Calculated properties

The V_O-C_O complex in ferroelectric orthorhombic HfO₂ (charge +3, spin 1/2, on the O site with 3 Hf at a mean 2.10 Å and the O site with 4 Hf at a mean 2.18 Å, about C1 symmetry, nucleus: O with 3 Hf at 2.03 to 2.14 Å, 2.66 Å from the atom with the most spin) was studied in r²SCAN on HSE06 geometries (remark: the electron may be partly the host's own; in a test radical the isotropic part was over 25% off the all-electron value), where its isotropic ¹⁷O hyperfine coupling a equals -18.6 MHz and its axial ¹⁷O hyperfine coupling b (A∥ = a + 2b) equals -5.60 MHz.

Within PBEsol on HSE06 geometries, Hf on Al's site next to interstitial H in α-Al2O3 (space group R-3c) (charge -1, spin 1/2, about C1 symmetry, nucleus: O with 3 Al at 1.83 to 1.88 Å and 1 Hf at 2.07 Å, 2.07 Å from the atom with the most spin) is found to have an isotropic ¹⁷O hyperfine coupling a of -6.42 MHz, an axial ¹⁷O hyperfine coupling b (A∥ = a + 2b) of -4.88 MHz, a quadrupole coupling eQVzz/h of ¹⁷O of 2.26 MHz and a net spin on the atom (in its Voronoi cell) of 0.052 electrons.

The Fe_Zr defect in monoclinic ZrO₂ (charge -2, spin 2, about C1 symmetry, nucleus: O with 3 Zr at 2.09 to 2.21 Å and 1 Fe at 2.29 Å, 2.29 Å from the atom with the most spin) was studied in PBEsol on HSE06 geometries, where its isotropic ¹⁷O hyperfine coupling a equals -7.40 MHz, its axial ¹⁷O hyperfine coupling b (A∥ = a + 2b) equals -2.05 MHz, its quadrupole coupling eQVzz/h of ¹⁷O equals 0.57 MHz and its net spin on the atom (in its Voronoi cell) equals 0.040 electrons.

The Hᵢ-W_Hf complex in ordered Hf₀.₅Zr₀.₅O₂ (space group Pc) (polar orthorhombic phase, Hf and Zr in alternate (001) planes, charge -2, spin 1/2, about C1 symmetry, nucleus: O with 1 Hf at 2.04 Å, 1 W at 2.06 Å, 1 Zr at 2.06 Å and 1 H at 2.20 Å, 2.06 Å from the atom with the most spin) was studied in DD-PBE0 on HSE06 geometries, where its isotropic ¹⁷O hyperfine coupling a equals 1.65 MHz, its axial ¹⁷O hyperfine coupling b (A∥ = a + 2b) equals -5.84 MHz, its quadrupole coupling eQVzz/h of ¹⁷O equals -2.89 MHz and its net spin on the atom (in its Voronoi cell) equals 0.043 electrons.